First-principles data

Q: What does PBEsol ΔSCF on r²SCAN+rVV10 geometries give for a surface Ti atom (bonded to 5 N, and to Si of the adsorbate; 0.1 Å below the adsorbate-free surface's top heavy atom) beside intact adsorbed Si2Cl6 on bare TiN(100) (coverage 0.86 per nm²) (remark: its lab check passed, but had no case like this; partly dissociated, with a bond stretched by over 18%; its calibration, in a metal, may not carry over)?
A: The Ti 2p3/2 core-electron binding energy (CEBE) from E$_{F}$ on a scale anchored to one measured line is 454.63 eV.